HISS gives NbMoS4 (R3m) (+1.5% shear strain between [11-20] and [1-100]) a calculated bandgap of 0.00 eV.

WC predicts that TlPbI₃ (Pnma, No. 62) has a calculated bandgap of 2.23 eV. In experiments on TlPbI3 (perovskite-like), the band gap is 2.3 eV.

v2-sregTM gives TaIr2 (Cmmm) a calculated bandgap of 0.00 eV.

revTPSS predicts that HfSnPt2S8 (P2/m) has a calculated bandgap of 0.00 eV.

DD-r²SCANH predicts that C₁₀F₈N₂ (P2₁/c, No. 14) has a calculated bandgap of 6.02 eV.

mBJ gives C₄Si (R3m, No. 160) (uniaxial strain ∥ [0001]: -2.4%) a calculated bandgap of 2.70 eV.

r²SCAN+D3(BJ)-ATM+SOC predicts that Ta2MoS5Se (Cm) (+4.5% shear strain between [100] and [010]) has a calculated bandgap of 0.00 eV.

HSE12s predicts that Mo₂CrRuN₄ (P3̄m1, No. 164) has a calculated bandgap of 0.00 eV.

DFT (r2SCAN) predicts that Sc2IrCoGa4 (Amm2) (-2% biaxial strain in the (001) plane) has a calculated bandgap of 0.00 eV.

vdW-DF3-opt2 predicts that C7H7BrN2O (P-1) has a calculated bandgap of 2.30 eV.

hybrid DFT (HSE06) gives AgGaTe2 (I4/mcm) a calculated bandgap of 0.00 eV. Experiment gives AgGaTe2 (chalcopyrite, I-42d) a band gap of 1.32 eV (direct).

HISS gives PtAu₄Cu₃ (Pmmm, No. 47) (lattice fixed to that of NiAu₄Cu₃) (remark: doubtful: it relaxed to a cell whose proportions differ from the given one's by over 8%) a calculated bandgap of 0.00 eV.